First-principles data

compound, system, method, "net atomic charge of Gd from Bader analysis, defect charge state +1 [e]"
α-GeSe, Gd substituting for Ge, r2SCAN+rVV10, 1.82